1. Co₂NiPtSi₈ (space group I4/mmm, #139): PBEsol crystallographic density Dx 6.156 g cm⁻³, mean nearest-neighbour (NN) spacing 2.329 angstrom, unit-cell edge length a 5.424 angstrom, lattice parameter c 10.93 angstrom, Ni–neighbour distance averaged over the 8 closest atoms 2.337 angstrom, Pt–neighbour distance averaged over the 8 closest atoms 2.458 angstrom
2. RbH₂PO₄ (rubidium dihydrogen orthophosphate) (space group P2₁/m, #11): PBE crystallographic density Dx 2.679 g cm⁻³, mean nearest-neighbour (NN) spacing 1.464 angstrom, unit-cell edge length a 4.936 angstrom, cell parameter along the b axis 6.254 angstrom, lattice parameter c 7.621 angstrom, lattice angle β of the conventional cell 106.0 °; vs lab value: RbH2PO4 (I-42d): density = 2.805 g/cm³ (single crystal)